## 4H-SiC [P63mc], Be on Si's site next to Sc on Si's site, 4H polytype, charge -2, spin 1/2, on the hexagonal site of Si and the quasi-cubic site of Si, about Cs symmetry, nucleus: Si with 4 C at 1.83 to 1.90 Å, 1.83 Å from the atom with the most spin, mean of 2 alike
r2SCAN on HSE06 geometries results
Voronoi spin population of the atom: 0.002 electrons

## periclase (MgO), Na_Mg-H_i associate, charge -1, spin 1/2, about C3v symmetry, nucleus: Mg with 1 H at 1.86 Å and 6 O at 2.09 to 2.19 Å, 1.86 Å from the atom with the most spin, mean of 3 alike
PBEsol on HSE06 geometries results
remark: this charge is never the stable one
Voronoi spin population of the atom: 0.003 electrons

## diamond-cubic Ge, Ag_Ge, at the measured lattice, charge -2, spin 1/2, about Cs symmetry, nucleus: Ge with 3 Ge at 2.41 to 2.45 Å and 1 Ag at 2.43 Å, 3.95 Å from the atom with the most spin, mean of 2 alike
hybrid DFT (HSE06) results
remark: probably depends on the cell's size; sensitive to the k-mesh
Voronoi spin population of the atom: 0.056 electrons
N_s↑ − N_s↓ in the atom's PAW sphere: 0.006 electrons
p-orbital spin population in the atom's PAW sphere: 0.025 electrons
atomic d spin population ρ_d (PAW sphere): 0.002 electrons

## monoclinic HfO2, C_O-Zr_Hf associate, charge +1, spin 1/2, on the O site with 3 Hf at a mean 2.08 Å, about C1 symmetry, nucleus: Hf with 7 O at 2.05 to 2.24 Å, 2.99 Å from the atom with the most spin
r2SCAN on HSE06 geometries results
Voronoi spin population of the atom: 0.010 electrons

## diamond cubic Si, In_Si-Ni_i associate, charge 0, spin 1/2, about Cs symmetry, nucleus: In with 4 Si at 2.48 to 2.68 Å and 1 Ni at 2.53 Å, part of the defect, 2.53 Å from the atom with the most spin
hybrid DFT (HSE06) results
Voronoi spin population of the atom: 0.103 electrons
N_s↑ − N_s↓ in the atom's PAW sphere: 0.003 electrons
p-orbital spin population in the atom's PAW sphere: 0.107 electrons
atomic d spin population ρ_d (PAW sphere): 0.001 electrons

## hexagonal La2O3 [P-3m1], Hf_La-v_La associate, charge -1, spin 1/2, about C1 symmetry, nucleus: La with 7 O at 2.36 to 2.86 Å, 2.86 Å from the atom with the most spin
hybrid DFT (HSE06) results
remark: this charge is never the stable one; not fully relaxed
Voronoi spin population of the atom: -0.010 electrons
p-orbital spin population in the atom's PAW sphere: -0.001 electrons
atomic d spin population ρ_d (PAW sphere): -0.005 electrons
f-projected spin magnetization within the atom's PAW sphere: -0.001 electrons

## monoclinic ZrO2 [P2_1/c], Nb_Zr-F_i associate, charge -1, spin 1/2, about C1 symmetry, nucleus: Nb with 7 O at 1.97 to 2.39 Å, part of the defect and with the most spin
DD-PBE0 on HSE06 geometries results
Voronoi spin population of the atom: 0.762 electrons

## ZB GaAs, Sn_Ga-v_Ga associate, charge -1, spin 1/2, about C1 symmetry, nucleus: Ga with 4 As at 2.45 to 2.48 Å, 2.45 Å from the atom with the most spin
r2SCAN on HSE06 geometries results
remark: probably depends on the cell's size; sensitive to the k-mesh
Voronoi spin population of the atom: 0.009 electrons

## hafnon (HfSiO4), Fe_Hf, charge +1, spin 7/2, about C1 symmetry, nucleus: Si with 4 O at 1.60 to 1.66 Å, 3.32 Å from the atom with the most spin
PBEsol on HSE06 geometries results
remark: not a gapped ground state in this method
Voronoi spin population of the atom: -0.002 electrons

## ordered Hf0.5Zr0.5O2 [Pc], Rh_Hf, polar orthorhombic phase, Hf and Zr in alternate (001) planes, charge +1, spin 1, about C1 symmetry, nucleus: Rh with 6 O at 1.80 to 2.07 Å, part of the defect and with the most spin
DD-PBE0 on HSE06 geometries results
Voronoi spin population of the atom: 1.079 electrons

## zinc-blende SiGe [F-43m], Sn on Ge's site next to interstitial H, an ordered alloy, charge 0, spin 1/2, about C3v symmetry, nucleus: Ge with 4 Si at 2.40 Å, 4.04 Å from the atom with the most spin, mean of 3 alike
hybrid DFT (HSE06) results
remark: this charge is never the stable one; sensitive to the k-mesh
Voronoi spin population of the atom: 0.024 electrons
N_s↑ − N_s↓ in the atom's PAW sphere: 0.001 electrons
p-orbital spin population in the atom's PAW sphere: 0.014 electrons
atomic d spin population ρ_d (PAW sphere): 0.001 electrons

## zinc-blende GaP, N_P-v_Ga associate, charge -2, spin 1/2, about C1 symmetry, nucleus: Ga with 4 P at 2.37 to 2.41 Å, 5.58 Å from the atom with the most spin
r2SCAN on HSE06 geometries results
Voronoi spin population of the atom: 0.026 electrons

## α-quartz SiO2 [P3_221], S_O-v_O associate, charge +1, spin 1/2, about C1 symmetry, nucleus: Si with 4 O at 1.58 to 1.81 Å, part of the defect, 4.5 Å from the atom with the most spin
DD-PBE0 on HSE06 geometries results
remark: this charge is never the stable one
Voronoi spin population of the atom: 0.001 electrons

## wurtzite AlN [P6_3mc], Be_Al-Mg_Al associate, charge -1, spin 1/2, about Cs symmetry, nucleus: N with 3 Al at 1.84 to 1.87 Å and 1 Mg at 2.01 Å, 3.38 Å from the atom with the most spin, mean of 2 alike
r2SCAN on HSE06 geometries results
Voronoi spin population of the atom: 0.031 electrons

## beta-Ga2O3 [C2/m], Hf on Ga's site next to Zn on Ga's site, charge +1, spin 1/2, on the Ga site with 4 O at a mean 1.84 Å and the Ga site with 6 O at a mean 2.00 Å, about C1 symmetry, nucleus: Ga with 6 O at 1.92 to 2.06 Å, 2.02 Å from the atom with the most spin
r2SCAN on HSE06 geometries results
Voronoi spin population of the atom: -0.005 electrons